Computed values

At the GGA-PBEsol level, Hf2TiN3 (space group Immm) (-1.5% biaxial strain in the (010) plane) shows a near-Fermi-level density of states (DOS, window half-width ≈ 0.2 eV) of 0.358 states/eV per atom, a total energy per atom referenced to zero strain of 10.78 meV atom⁻¹ and an average of the two in-plane principal stresses (tension taken as positive) of -10.98 GPa.

At the GGA-PBEsol level, FeB2 (space group P6/mmm) (-2.4% uniaxial strain along [0001]) shows a near-Fermi-level density of states (DOS, window half-width ≈ 0.2 eV) of 0.605 states/eV per atom, a mean magnitude of the group velocity on the Fermi surface of 3.589 10⁵ m/s, a spin polarization around the Fermi energy of -25.05 %, a largest single-site spin moment (m_max) of 0.468 μ_B and a uniaxial tensile stress (negative in compression) of -3.481 GPa.

At the GGA-PBE level, cubic Ba2ZrNbO6 (space group Fm-3m, #225) shows a near-Fermi-level density of states (DOS, window half-width ≈ 0.2 eV) of 0.217 states/eV per atom.

At the GGA-PBEsol level, hcp Al (+1% (0001) biaxial strain) shows a near-Fermi-level density of states (DOS, window half-width ≈ 0.2 eV) of 0.425 states/eV per atom and a mean magnitude of the group velocity on the Fermi surface of 14.72 10⁵ m/s.

At the r²SCAN level, orthorhombic ZrCr3N4 (space group Cmmm, #65) (remark: doubtful) shows a near-Fermi-level density of states (DOS, window half-width ≈ 0.2 eV) of 0.192 states/eV per atom and a spin polarization around the Fermi energy of -5.86 %.

At the SCAN level, tetragonal TlAlBi2 (space group P4/mmm, #123) shows a near-Fermi-level density of states (DOS, window half-width ≈ 0.2 eV) of 0.462 states/eV per atom.

At the GGA-PBEsol level, trigonal Au3Pd2Cu2Al2 (space group P3m1, #156) (uniaxially strained by +0.75% along [0001]) shows a near-Fermi-level density of states (DOS, window half-width ≈ 0.2 eV) of 0.344 states/eV per atom, a total energy per atom referenced to zero strain of 0.374 meV atom⁻¹ and a uniaxial tensile stress (negative in compression) of 1.091 GPa.

According to r²SCAN, PtNi3GeSi3 (space group Pm) (-1.5% uniaxial strain along [100]) has a near-Fermi-level density of states (DOS, window half-width ≈ 0.2 eV) of 0.280 states/eV per atom.